compound	symmetry	system	method	remark	result	experimental value
thortveitite-type magnesium pyroarsenate(110)	C2/m, #12	15.3-Å-thick slab	PBE+D3(BJ)	-	VBM depth below vacuum 7.61 eV	-
K2NiF4-type barium orthoplumbate	-	-	PBE	-	lattice parameter a 4.384 Å; c-axis lattice parameter 13.36 Å	a = 4.296, c = 13.3 Å (K2NiF4 type)
Sr-122(101)	I4/mmm, #139	11.3-Å-thick slab	PBE	doubtful	E_surf 1.23 J m⁻²	-
Fe₂VN₃	P3m1, #156	Mn substituting for vanadium, 1 out of 4	PBEsol	-	lattice parameter a 2.983 Å; c-axis lattice parameter 7.370 Å; mean dopant–neighbour distance over the 4 closest atoms 1.850 Å; relative variation of the volume per atom -1.038 %	-
Cd4SSe3	Cm	(010) surface, 6.5 Å film	PBE	-	E_surf 0.27 J m⁻²	-
MgZnCdO₃	Cm, #8	-	PBE+D3	-	hole eff. mass (directional harmonic avg.) 0.607 m_e; energy relative to the composition-weighted average of MgZn₂O₃ and MgCd₂O₃ in their Cm forms 0.019 meV/atom	-
ThSc₃As₄	Pm3̄m, #221	Sn substituting for As (next to 6 Sc), 25% Sn substitution	r²SCAN+SOC	-	mean density of states in a window of roughly ±0.4 eV centred on E_F 0.254 states/eV per atom	-
gold	-	(111)-oriented film, ca. 9 Å thick	PBE	-	lattice parameter a 4.665 Å; nearest-neighbor distance averaged over all atoms 2.765 Å; thickness between the outermost atoms 6.965 Å	-
niobium phosphide	I4₁md, #109	-	WC	doubtful: it includes the strain energy of another functional's geometry	ΔE_f -1.10 eV/atom	-
YPt₂Si₂	P4/nmm, #129	-	PET-MAD-S 1.6 (machine-learned potential)	-	mean atomic volume 17.1 Å³/atom	-
TiAu₂(001)	I4/mmm, #139	16.9-Å-thick slab	PBE	doubtful	E_surf 1.74 J m⁻²	-
HfZrO4	P21	-	LDA	-	effective mass of electrons 1.28 m_e	-